Relaxed structures from a DFT study of the As vacancy at the Ga core of the Frank partial of vacancy type in GaAs (F-43m)

They can include metastable forms and reference structures, such as a clean host or a free molecule. Learned potentials proposed many of the starting structures, and made any amorphous part.

The defect in the dipole's cell (As307Ga308, charge +1), relaxed in r2SCAN:
615
Lattice="21.3215 -21.2769 -1.8854 20.0624 21.2769 1.9412 0 0 16.0337" pbc="T T T"
As 23.967 -11.871 0.049
Ga 26.287 -11.034 0.029
As 26.296 -8.572 0.035
Ga 28.543 -7.598 0.011
As 33.068 -7.456 0.033
Ga 7.867 -6.642 0.039
As 28.523 -5.181 0.029
Ga 24.053 -4.486 0.047
As 7.919 -4.174 0.029
Ga 30.565 -3.847 0.041
As 35.282 -3.742 0.05
Ga 10.283 -3.621 -0.034
Ga 3.353 -2.955 0.027
As 24.209 -2.027 0.048
Ga 29.555 -1.646 0.01
Ga 26.486 -1.055 0.037
As 3.495 -0.471 0.039
As 37.709 -0.36 0.045
As 19.097 -18.346 0.083
Ga 21.486 -17.58 0.089
As 21.576 -15.117 0.068
Ga 23.935 -14.336 0.058
Ga 16.926 -14.11 0.064
As 16.991 -11.645 0.065
Ga 19.342 -10.946 0.06
Ga 12.426 -10.422 0.067
As 19.387 -8.493 0.062
As 12.445 -7.965 0.084
Ga 21.713 -7.734 0.053
Ga 14.813 -7.402 0.056
Ga 35.273 -6.267 0.052
As 21.745 -5.278 0.056
As 14.852 -4.969 0.06
Ga 17.198 -4.334 0.067
Ga 37.638 -2.856 0.053
As 17.257 -1.914 0.091
Ga 19.572 -1.177 0.072
Ga 12.71 -0.598 0.096
Ga 14.964 2.114 0.22
As 12.608 1.734 0.872
Ga 9.468 7.568 1.787
As 7.355 6.184 1.938
As 14.089 7.652 1.925
As 9.529 10.028 1.877
As 16.303 11.024 1.95
Ga 11.682 11.331 1.913
Ga 27.454 -14.289 2.034
As 27.47 -11.786 2.04
Ga 29.682 -10.621 2.015
As 29.759 -8.156 2.033
Ga 25.151 -7.759 2.039
As 8.962 -7.574 2.048
Ga 31.891 -6.783 2.04
As 25.16 -5.303 2.048
Ga 27.415 -4.37 2.032
As 31.889 -4.27 2.044
As 4.506 -3.833 2.028
Ga 6.897 -3.167 2.031
Ga 34.058 -2.943 2.047
Ga 23.021 -1.245 2.045
As 7.174 -0.654 2.022
As 34.07 -0.319 2.037
Ga 4.812 0.317 2.019
Ga 38.948 0.451 2.048
Ga 31.886 0.975 2.018
As 23.011 1.183 2.049
Ga 25.326 1.929 2.026
As 4.966 2.818 2.008
As 32.094 3.453 1.96
Ga 7.374 3.606 2.017
Ga 34.494 4.016 1.988
As 25.238 4.345 2.025
As 18.536 4.521 2.044
Ga 20.817 5.309 2.025
As 34.624 6.495 2.001
As 27.725 7.416 1.987
As 20.831 7.746 1.994
Ga 30.129 7.835 1.977
Ga 23.132 8.501 2.008
Ga 16.331 8.583 1.963
As 30.121 10.297 1.987
As 23.178 10.936 1.981
Ga 25.518 11.609 1.978
Ga 18.605 11.868 1.964
As 25.563 14.054 1.971
As 18.634 14.323 1.954
Ga 20.972 15.108 1.963
As 21.044 17.566 1.956
As 22.675 -18.408 2.097
Ga 17.917 -17.495 2.078
As 25.112 -15.147 2.065
As 18.047 -15.016 2.069
Ga 20.412 -14.279 2.07
As 20.473 -11.815 2.063
As 13.545 -11.343 2.064
Ga 22.81 -11.042 2.053
Ga 15.898 -10.72 2.07
As 22.842 -8.582 2.053
As 15.926 -8.27 2.072
Ga 18.274 -7.623 2.066
Ga 11.313 -6.97 2.059
As 18.306 -5.186 2.071
As 11.33 -4.486 2.067
Ga 20.621 -4.451 2.06
Ga 13.739 -4.12 2.065
As 20.712 -2.014 2.061
As 27.75 -1.934 2.054
As 13.715 -1.724 2.075
Ga 16.093 -1.081 2.082
As 16.265 1.312 2.096
Ga 18.531 2.091 2.067
Ga 13.993 5.258 2.129
Ga 27.457 5.082 2.356
As 11.569 4.743 2.537
As 12.753 1.496 3.389
As 10.845 6.882 3.663
Ga 12.893 8.276 3.907
As 12.887 10.709 3.925
As 15.147 14.246 3.944
As 17.502 17.597 3.947
As 19.967 20.876 3.946
Ga 26.27 -11.038 4.044
As 26.28 -8.576 4.047
As 12.453 -7.939 4.041
Ga 28.511 -7.577 4.029
As 33.072 -7.468 4.042
As 28.502 -5.177 4.041
As 35.282 -3.741 4.049
Ga 3.354 -2.959 4.026
Ga 29.548 -1.704 4.003
As 3.501 -0.476 3.998
As 37.706 -0.357 4.05
Ga 1.16 0.396 3.993
As 30.543 0.486 4.031
Ga 35.356 0.508 4.032
Ga 15.05 2.107 4.032
As 8.556 2.612 4.045
As 35.588 3.04 4.005
Ga 3.745 3.651 3.993
As 21.895 4.451 4.041
Ga 31.169 4.473 4.002
Ga 17.429 5.346 4.048
As 31.206 6.929 4.007
Ga 33.573 7.475 4.012
As 24.256 7.634 4.004
As 17.431 7.778 3.989
Ga 26.584 8.303 4.007
Ga 19.722 8.591 4.001
As 26.639 10.727 3.979
As 19.742 11.037 3.975
Ga 29.021 11.242 3.991
Ga 15.126 11.769 3.953
Ga 22.064 11.807 3.984
As 22.117 14.26 3.971
Ga 24.471 14.973 3.977
Ga 17.463 15.128 3.956
Ga 19.87 18.4 3.955
As 19.094 -18.345 4.089
Ga 21.484 -17.584 4.099
As 21.571 -15.12 4.078
Ga 23.929 -14.341 4.071
Ga 16.941 -14.109 4.076
As 23.956 -11.876 4.061
As 16.999 -11.644 4.071
Ga 19.346 -10.951 4.07
Ga 12.442 -10.392 4.054
As 19.382 -8.501 4.069
Ga 21.705 -7.756 4.061
Ga 14.819 -7.371 4.082
Ga 7.862 -6.637 4.053
Ga 35.273 -6.268 4.057
As 21.716 -5.311 4.064
As 14.847 -4.935 4.092
Ga 24.016 -4.545 4.055
Ga 17.199 -4.326 4.076
As 7.905 -4.165 4.059
Ga 30.563 -3.88 4.053
Ga 37.637 -2.853 4.061
As 24.105 -2.111 4.061
As 17.26 -1.907 4.067
Ga 19.575 -1.169 4.057
Ga 26.368 -1.239 4.059
Ga 12.716 -0.791 4.135
Ga 8.25 0.11 4.147
As 26.384 1.145 4.066
As 19.577 1.262 4.095
Ga 21.876 2.015 4.059
As 28.774 4.069 4.051
As 15.171 4.501 4.089
Ga 24.183 5.212 4.076
Ga 10.274 -3.644 4.174
Ga 11.031 3.089 4.253
As 10.358 -1.226 4.815
Ga 28.606 1.769 4.806
Ga 9.552 7.327 5.787
As 9.593 9.877 5.833
As 7.342 6.147 5.9
As 13.989 7.52 5.941
Ga 11.681 11.31 5.925
Ga 27.486 -14.31 6.047
As 27.482 -11.803 6.036
Ga 29.71 -10.667 5.958
As 29.769 -8.187 6.006
Ga 31.891 -6.789 6.041
As 4.471 -3.849 6.04
As 34.128 -0.344 6.045
Ga 4.667 0.337 6.028
Ga 31.938 0.86 6.032
As 4.949 2.82 5.997
As 32.153 3.405 6.012
Ga 7.374 3.599 6.016
Ga 34.528 4.016 6.02
As 25.333 4.34 6.031
Ga 27.654 5.068 6.013
As 34.645 6.505 6.017
As 27.711 7.462 6
As 20.848 7.737 6
Ga 30.11 7.889 6.004
Ga 16.242 8.514 5.983
Ga 23.152 8.495 6.01
As 30.134 10.337 6.001
As 23.182 10.932 5.988
As 16.278 10.976 5.963
Ga 25.523 11.599 5.992
Ga 18.584 11.845 5.975
As 25.562 14.046 5.984
As 18.625 14.306 5.963
Ga 20.965 15.1 5.971
As 21.042 17.561 5.96
As 22.683 -18.406 6.109
Ga 17.933 -17.492 6.094
As 25.128 -15.148 6.073
As 18.054 -15.013 6.084
Ga 20.415 -14.278 6.082
As 20.474 -11.815 6.075
As 13.539 -11.315 6.072
Ga 22.808 -11.043 6.067
Ga 15.901 -10.73 6.075
As 22.839 -8.585 6.066
As 15.927 -8.286 6.075
Ga 25.148 -7.763 6.054
As 8.978 -7.571 6.056
Ga 18.272 -7.629 6.075
Ga 11.364 -7.091 6.074
As 25.154 -5.312 6.059
As 18.296 -5.195 6.079
As 11.418 -4.665 6.082
Ga 20.609 -4.463 6.069
Ga 27.411 -4.379 6.052
As 31.895 -4.276 6.053
Ga 13.755 -4.013 6.1
Ga 6.84 -3.17 6.062
Ga 34.073 -2.959 6.055
As 20.666 -2.028 6.073
As 27.749 -1.95 6.054
As 13.866 -1.569 6.142
Ga 22.975 -1.264 6.064
Ga 16.217 -1.037 6.089
As 6.926 -0.639 6.083
Ga 38.954 0.451 6.055
As 22.946 1.165 6.067
As 16.071 1.366 6.138
Ga 25.22 1.908 6.065
Ga 18.404 2.105 6.087
As 18.504 4.532 6.074
Ga 13.9 5.071 6.077
Ga 20.796 5.297 6.051
As 12.111 3.427 6.389
As 10.39 -1.189 7.343
Ga 28.617 1.811 7.277
As 10.698 6.86 7.844
Ga 12.824 8.198 7.936
As 12.869 10.66 7.935
Ga 26.283 -11.041 8.047
Ga 28.536 -7.615 8.028
As 28.513 -5.205 8.045
As 7.921 -4.173 8.047
Ga 10.285 -3.62 7.985
Ga 3.353 -2.955 8.044
Ga 26.37 -1.231 8.045
Ga 8.337 0.206 7.962
Ga 1.158 0.398 8.031
As 30.541 0.496 8.037
As 8.584 2.821 8.045
As 35.614 3.039 8.026
Ga 3.763 3.652 8.002
As 28.748 4.121 7.966
As 21.918 4.449 8.043
Ga 31.138 4.488 7.995
Ga 24.212 5.2 8.015
As 31.212 6.943 8.006
Ga 33.576 7.497 8.015
As 24.264 7.628 8.01
As 17.443 7.777 7.984
Ga 26.597 8.294 8.014
Ga 19.732 8.587 7.994
As 26.638 10.719 8
As 19.744 11.033 7.981
Ga 29.013 11.254 8.003
Ga 15.105 11.754 7.957
Ga 22.065 11.8 7.989
As 15.14 14.24 7.952
As 22.109 14.251 7.978
Ga 24.459 14.961 7.985
Ga 17.459 15.127 7.962
As 17.504 17.598 7.954
Ga 19.876 18.404 7.963
As 19.99 20.88 7.953
As 19.097 -18.345 8.103
Ga 21.485 -17.581 8.107
As 21.574 -15.118 8.088
Ga 23.933 -14.338 8.076
Ga 16.944 -14.103 8.088
As 23.963 -11.875 8.067
As 17 -11.638 8.084
Ga 19.346 -10.95 8.08
Ga 12.437 -10.4 8.089
As 26.289 -8.582 8.053
As 19.38 -8.5 8.08
As 12.451 -7.948 8.103
Ga 21.702 -7.756 8.071
As 33.069 -7.461 8.051
Ga 14.821 -7.39 8.075
Ga 7.869 -6.642 8.058
Ga 35.272 -6.267 8.068
As 21.713 -5.31 8.074
As 14.854 -4.96 8.079
Ga 24.013 -4.545 8.063
Ga 17.2 -4.33 8.086
Ga 30.56 -3.887 8.055
As 35.282 -3.739 8.067
Ga 37.639 -2.854 8.07
As 24.107 -2.11 8.064
As 17.255 -1.911 8.11
Ga 29.548 -1.703 8.055
Ga 19.568 -1.175 8.092
Ga 12.714 -0.599 8.114
As 3.495 -0.471 8.056
As 37.707 -0.358 8.063
Ga 35.356 0.508 8.058
As 26.409 1.154 8.056
As 19.582 1.256 8.066
Ga 21.877 2.014 8.076
As 15.114 4.517 8.122
Ga 17.387 5.347 8.085
Ga 14.972 2.112 8.241
Ga 10.729 4.354 8.16
As 12.614 1.733 8.89
Ga 9.466 7.568 9.804
Ga 27.629 4.971 9.94
As 14.087 7.652 9.941
As 9.527 10.027 9.894
Ga 11.681 11.329 9.93
Ga 29.681 -10.622 10.034
Ga 27.412 -4.385 10.05
As 4.507 -3.834 10.046
Ga 6.897 -3.167 10.049
As 7.174 -0.653 10.039
Ga 4.812 0.318 10.035
As 4.965 2.819 10.024
As 32.159 3.476 10.014
Ga 7.373 3.607 10.034
Ga 34.546 4.027 10.027
As 25.301 4.365 10.031
Ga 20.822 5.306 10.044
As 7.353 6.184 9.955
As 34.649 6.515 10.02
As 27.726 7.389 9.996
As 20.84 7.744 10.01
Ga 30.112 7.875 10.011
Ga 23.147 8.492 10.005
Ga 16.33 8.583 9.98
As 30.129 10.327 10.007
As 23.183 10.93 9.996
As 16.302 11.024 9.966
Ga 25.522 11.607 9.998
Ga 18.605 11.868 9.979
As 25.565 14.053 9.992
As 18.634 14.323 9.97
Ga 20.972 15.109 9.98
As 21.044 17.566 9.972
As 22.675 -18.408 10.115
Ga 17.925 -17.495 10.106
As 25.112 -15.147 10.083
As 18.049 -15.017 10.096
Ga 20.413 -14.28 10.094
Ga 27.453 -14.289 10.052
As 20.472 -11.817 10.085
As 27.469 -11.786 10.059
As 13.548 -11.337 10.083
Ga 22.809 -11.046 10.075
Ga 15.9 -10.718 10.087
As 22.839 -8.588 10.073
As 15.925 -8.268 10.091
As 29.757 -8.158 10.052
Ga 25.149 -7.767 10.061
As 8.962 -7.574 10.071
Ga 18.272 -7.624 10.085
Ga 11.313 -6.97 10.08
Ga 31.892 -6.789 10.059
As 25.155 -5.314 10.064
As 18.302 -5.187 10.091
As 11.331 -4.486 10.087
Ga 20.616 -4.455 10.081
As 31.893 -4.279 10.059
Ga 13.74 -4.12 10.086
Ga 34.055 -2.942 10.063
As 20.7 -2.017 10.086
As 27.733 -1.951 10.051
As 13.717 -1.724 10.096
Ga 23.006 -1.25 10.074
Ga 16.096 -1.081 10.105
As 34.059 -0.311 10.055
Ga 38.949 0.452 10.063
Ga 31.87 0.992 10.053
As 23.021 1.18 10.08
As 16.272 1.312 10.12
Ga 25.331 1.955 10.087
Ga 18.54 2.088 10.095
As 18.54 4.519 10.067
Ga 13.993 5.259 10.146
As 11.57 4.744 10.553
As 12.753 1.495 11.406
As 10.844 6.882 11.679
As 28.776 4.111 11.918
Ga 12.892 8.276 11.924
As 12.886 10.709 11.942
Ga 28.513 -7.573 12.049
Ga 3.354 -2.958 12.042
As 3.501 -0.475 12.015
Ga 1.16 0.396 12.01
Ga 35.359 0.506 12.046
As 35.6 3.039 12.043
Ga 3.745 3.651 12.011
Ga 31.174 4.492 12.039
Ga 24.204 5.211 12.032
As 31.214 6.944 12.021
Ga 33.581 7.483 12.027
As 24.263 7.634 12.014
As 17.432 7.778 12.004
Ga 26.598 8.286 11.979
Ga 19.723 8.591 12.011
As 26.644 10.715 12.001
As 19.743 11.037 11.99
Ga 29.022 11.243 12.013
Ga 15.125 11.769 11.969
Ga 22.065 11.806 11.994
As 15.147 14.246 11.96
As 22.118 14.259 11.986
Ga 24.472 14.972 11.996
Ga 17.463 15.129 11.971
As 17.503 17.597 11.963
Ga 19.87 18.4 11.972
As 19.967 20.876 11.962
As 19.099 -18.347 12.112
Ga 21.488 -17.584 12.12
As 21.573 -15.121 12.099
Ga 23.931 -14.341 12.091
Ga 16.927 -14.115 12.099
As 23.957 -11.875 12.081
As 16.99 -11.652 12.09
Ga 19.339 -10.954 12.09
Ga 26.272 -11.036 12.064
Ga 12.431 -10.412 12.078
As 26.282 -8.574 12.068
As 19.379 -8.504 12.088
As 12.446 -7.955 12.062
Ga 21.703 -7.754 12.079
As 33.072 -7.468 12.063
Ga 14.812 -7.382 12.103
Ga 7.86 -6.638 12.072
Ga 35.274 -6.268 12.073
As 21.72 -5.307 12.083
As 28.505 -5.172 12.062
As 14.844 -4.944 12.113
Ga 24.022 -4.537 12.07
Ga 17.196 -4.331 12.098
As 7.904 -4.166 12.078
Ga 30.563 -3.868 12.057
As 35.282 -3.742 12.064
Ga 37.638 -2.854 12.077
As 24.122 -2.099 12.079
As 17.262 -1.911 12.091
Ga 29.543 -1.691 12.051
Ga 19.577 -1.17 12.085
Ga 26.387 -1.215 12.065
As 37.709 -0.358 12.065
As 30.526 0.507 12.069
As 26.451 1.171 12.118
As 19.592 1.262 12.124
Ga 21.897 2.011 12.089
Ga 15.049 2.108 12.05
As 8.555 2.612 12.062
As 21.912 4.448 12.059
As 15.171 4.502 12.107
Ga 17.43 5.346 12.066
Ga 10.273 -3.646 12.192
Ga 12.715 -0.791 12.154
Ga 8.249 0.11 12.164
Ga 11.03 3.089 12.268
As 10.357 -1.226 12.832
Ga 28.66 1.896 12.885
Ga 27.506 5.132 13.657
Ga 9.553 7.327 13.805
As 7.343 6.147 13.918
As 9.594 9.877 13.851
Ga 11.681 11.31 13.945
Ga 29.712 -10.664 13.977
As 29.772 -8.183 14.024
Ga 4.666 0.338 14.045
Ga 31.959 0.864 14.04
As 4.95 2.82 14.014
As 32.127 3.393 14.041
Ga 7.374 3.599 14.033
Ga 34.504 4.012 14.047
As 34.626 6.491 14.036
As 13.989 7.521 13.957
As 27.719 7.461 14.033
As 20.844 7.738 14.013
Ga 30.127 7.855 14.041
Ga 16.242 8.515 13.998
Ga 23.143 8.501 14.005
As 30.127 10.311 14.023
As 23.181 10.935 14.002
As 16.278 10.977 13.979
Ga 25.525 11.592 14.007
Ga 18.583 11.846 13.99
As 25.562 14.041 14.003
As 18.624 14.307 13.979
Ga 20.965 15.1 13.986
As 21.042 17.56 13.977
As 22.686 -18.407 14.127
Ga 17.925 -17.495 14.112
As 25.131 -15.148 14.091
As 18.049 -15.016 14.101
Ga 20.412 -14.278 14.1
Ga 27.489 -14.31 14.065
As 20.472 -11.814 14.093
As 27.485 -11.802 14.054
As 13.48 -11.407 14.089
Ga 22.808 -11.04 14.085
Ga 15.853 -10.781 14.093
As 22.842 -8.579 14.083
As 15.904 -8.324 14.092
Ga 25.149 -7.754 14.074
As 8.974 -7.581 14.074
Ga 18.254 -7.648 14.093
Ga 11.36 -7.098 14.091
Ga 31.889 -6.78 14.058
As 25.161 -5.298 14.076
As 18.294 -5.208 14.097
As 11.415 -4.671 14.099
Ga 20.61 -4.464 14.089
Ga 27.415 -4.365 14.071
As 31.889 -4.264 14.067
Ga 13.751 -4.017 14.118
As 4.47 -3.849 14.055
Ga 6.838 -3.169 14.079
Ga 34.074 -2.962 14.07
As 20.686 -2.027 14.096
As 27.764 -1.932 14.06
Ga 23.002 -1.258 14.093
Ga 16.213 -1.038 14.108
As 6.925 -0.639 14.099
As 34.135 -0.352 14.059
Ga 38.956 0.449 14.072
As 22.993 1.171 14.099
Ga 25.287 1.89 14.124
Ga 18.399 2.106 14.102
As 25.299 4.326 14.057
As 18.509 4.533 14.09
Ga 13.898 5.073 14.092
Ga 20.803 5.298 14.061
As 13.863 -1.573 14.161
As 16.068 1.365 14.155
As 12.11 3.428 14.403
As 10.387 -1.19 15.359
Ga 28.904 2.357 15.352
As 10.7 6.859 15.861
Ga 8.336 0.205 15.979
Ga 1.158 0.398 16.049
As 30.526 0.562 16.034
As 35.604 3.032 16.042
Ga 3.766 3.652 16.02
Ga 30.712 4.174 15.988
Ga 24.202 5.24 16.036
As 31.069 6.721 16.02
Ga 33.461 7.371 16.032
As 24.233 7.65 16.029
As 17.441 7.778 15.999
Ga 12.825 8.198 15.954
Ga 26.559 8.28 16.032
Ga 19.729 8.59 16.008
As 12.871 10.66 15.953
As 26.639 10.707 16.019
As 19.742 11.034 15.996
Ga 29.015 11.242 16.02
Ga 15.105 11.755 15.974
Ga 22.062 11.801 16.004
As 15.14 14.24 15.968
As 22.108 14.252 15.994
Ga 24.457 14.961 16
Ga 17.459 15.126 15.979
As 17.504 17.597 15.97
Ga 19.876 18.402 15.979
As 19.991 20.879 15.97
Ga 35.359 0.501 16.073
As 19.58 1.256 16.076
As 26.64 1.369 16.091
Ga 21.875 2.011 16.083
As 8.584 2.82 16.062
As 21.921 4.449 16.058
As 15.112 4.518 16.136
Ga 17.385 5.349 16.098
Ga 10.729 4.351 16.178
